Computed values

Q: What does transition-state theory on optB88-vdW//r²SCAN+rVV10 give for the reaction O-[C3H9Si]* + GaCl3 → O-GaCl2* + [C3H9Si]Cl at a full inhibitor layer of (dimethylamino)trimethylsilane (bound by SiMe3(NMe2) + H* → SiC3H9* + C2H7N; 2.5 per nm²) on amorphous HfO2 with 6.7 OH/nm² (10 Pa gas pressure, 1.19 nm² cell) (remark: not checked against measurements; one patch of a glass that a learned potential made; with estimated vibrations)?
A: The log10 of the first-order rate constant for reaction of the adsorbed species, in s⁻¹, at 250 °C is -5.3.